Calculations on the near-interface Si_C centre for SiO₂ on the polar faces of 4H-SiC, interface model 3 (0.5 Å into 4H-SiC from interface 2 (C face, (0001̄), 4H-SiC/SiO₂), site bonded to 4 Si) with HSE (remark: one site in one model; one charge is only metastable; includes a wider rearrangement of the stack; not converged with the cell's size; this method missed its lab check) yield an ε(+2/+1) − E_VBM, 4H-SiC of -0.31 eV, a thermodynamic charge-transition level ε(+2/+1) below the conduction-band minimum of 4H-SiC of 3.44 eV, a trap energy E_T − E_V for the +2/+1 transition, with respect to the a-SiO₂ valence band of 2.34 eV and a (+2/+1) charge transition level below the CBM of amorphous SiO₂ of 5.14 eV.